Computed values

Task: estimate the OFR2 result for FrAgF5 [C2/m, #12].
Answer: density of states within about 0.2 eV of the Fermi level 0.077 states/eV per atom

Q: What does hybrid DFT (HSE06) give for a neutral barium monovacancy (V_Ba) (9-fold site) in Ba2AlTe4 [P21/m, #11] (28 atoms per supercell) (remark: doubtful)?
A: The density of states within about 0.4 eV of the Fermi level is 0.008 states/eV per atom.

Q: What does DFT (PBEsol) give for Ta8NbV5 [Pm, #6]?
A: The energy of formation is 0.0 eV per atom.

Task: estimate the rMS-RPBEl result for a neutral Ir-on-V antisite in VWIr2 [P4/mmm] (32-atom cell).
Answer: density of states within about 0.4 eV of the Fermi level 0.677 states/eV per atom

Task: estimate the DFT (r2SCAN) result for Co substituting for Ti (site 3 of 3) in Ti4VO8 [C2/m] (1 in 8).
Answer: lattice constant a 9.988 Å, lattice constant b 5.858 Å, lattice constant c 5.748 Å, mean distance from the doped site to its 6 nearest neighbours 2.067 Å and change in volume per atom -0.859 %

Q: What does DFT (r2SCAN) give for a (10-10)-cut slab of La6In2Sb (slab thickness of about 8 Å, indexed in the ordered cell, In atoms nearest the surface replaced with Ga) (remark: doubtful)?
A: The density of states within about 0.2 eV of the Fermi level is 1.389 states/eV per atom.

Task: estimate the DFT (PBEsol) result for ordered NdAlSi0.5Ge1.5 [P3m1, #156].
Answer: density 5.827 g/cm³, mean distance to the nearest neighbour 2.628 Å, lattice constant a 4.178 Å, lattice constant c 11.09 Å, mean distance from Si to its 3 nearest neighbours 2.459 Å and mean distance from Ge to its 3 nearest neighbours 2.500 Å

Task: estimate the WC result for ScAl2B3N6 [P31m, #157].
Answer: energy of formation -1.0 eV per atom

Q: What does WC give for a neutral Li vacancy in RbLiBr2 [Immm] (40-atom cell, from the pure elements)?
A: The defect formation energy is 4.0 eV.

Task: estimate the r2SCAN+rVV10 result for a neutral Ti-on-V antisite in Hf2TiV2S10 [P-3m1] (45-atom cell).
Answer: mean outward shift of the defect site's first shell of neighbours 0.032 Å and largest shift of a host atom 0.123 Å

Q: What does DFT (PBEsol) give for Mn substituting for Mg in MgTa2O6 [P42/mnm] (1 in 4) (remark: doubtful: differences from other cells or methods may come from unequal k-meshes, smearings or other settings)?
A: The largest spin moment on one atom is 4.107 μB.

Q: What does hybrid DFT (HSE06) give for Li5SbO5 [C2/m, #12]?
A: The calculated band gap is 5.0 eV.

Q: What does TM give for a (11-20)-oriented surface of RbPtO6I [P312, #149] (film 7.8 angstroms in thickness)?
A: The ionization potential is 6.0 eV.

Q: What does PET-OMat-S (machine-learned potential) give for MgNiN [P4/mmm, #123] (remark: without LO-TO splitting)?
A: The top optical phonon is 838 cm⁻¹.

Task: estimate the DFT (PBEsol) result for a (010)-oriented surface of HfTi2Sb [Cmcm, #63] (film 10.0 angstroms in thickness).
Answer: work function 3.3 eV

Q: What does DFT (PBEsol) give for a neutral silver monovacancy (V_Ag) (site 3 of 3) in Ag3CuIn8 [P422, #89] (vs. pure elements, 24 atoms/cell)?
A: The defect formation energy is 0.5 eV.

Task: estimate the DFT (PBEsol) result for CsH2I [Pmmn, #59].
Answer: energy of formation -0.8 eV per atom

Task: estimate the hybrid DFT (HSE06) result for a neutral tellurium-on-sulfur antisite defect (Te_S) (site 1 of 2) in a sheet of ordered In2SSe1.5Te0.5 (20 atoms per supercell) (remark: doubtful).
Answer: electron affinity 5.2 eV

Q: What does EAM (force field) give for Ta5W4Pd [P4/mmm, #123]?
A: The shear modulus (Hill average) is 89.74 GPa, the Young's modulus (Hill average) is 237.6 GPa, the elastic constant C11 is 315.8 GPa, the elastic constant C12 is 177.7 GPa, the elastic constant C13 is 182.7 GPa and the elastic constant C33 is 305.2 GPa.

Q: What does DFT (PBEsol) give for a neutral lithium interstitial (Li_i) in Sr2InTaO6 [C2/m, #12] (vs. pure elements, 30 atoms/cell)?
A: The defect formation energy is 2.2 eV.

Task: estimate the PET-OMat-S (machine-learned potential) result for Pd5Cu4 [I4/mmm, #139].
Answer: energy of formation -0.1 eV per atom

Task: estimate the HSE06+D3(BJ) result for TiCl3 [C2/c].
Answer: calculated gap between filled and empty levels 1.941 eV and largest spin moment on one atom 0.866 μB

Q: What does DFT (r2SCAN) give for Sr2AgCuAs2 [Amm2, #38]?
A: The calculated band gap is 0.2 eV.

Task: estimate the hybrid DFT (HSE06) result for a (100) film of IrNi4 (about 8 Å thick ({310} on the underlying cubic axes)).
Answer: calculated band gap 0.0 eV